DFT results

Compound	Space group	Theory	Result
triclinic Ag₂AlSbSe₄	P1	r2SCAN+rVV10	Al–Se nearest-neighbor distance 2.34 Å; Ag–Se nearest-neighbor distance 2.61 Å; Sb–Se nearest-neighbor distance 2.64 Å
tetragonal Sr₂MgPt₄Al₃	P4̄m2	r²SCAN	Pt–Al nearest-neighbor distance 2.52 Å; Mg–Pt nearest-neighbor distance 2.63 Å; Sr–Pt nearest-neighbor distance 3.33 Å
rhombohedral BaNi₆Ga₁₂	R3̄m	r²SCAN	Ni–Ga nearest-neighbor distance 2.37 Å; Ba–Ga nearest-neighbor distance 3.30 Å
C4N5S3	P-1	r2SCAN+rVV10	C–N nearest-neighbor distance 1.32 Å; N–S nearest-neighbor distance 1.62 Å